First-principles data

Co$_{3}$Mn$_{2}$Th (space group P6/mmm); r2SCAN; lowest formation energy of an A$_{B}$ + B$_{A}$ antisite defect pair -0.05 eV
O$_{5}$PaV (space group Pbcm); r2SCAN; formation energy -3.19 eV/atom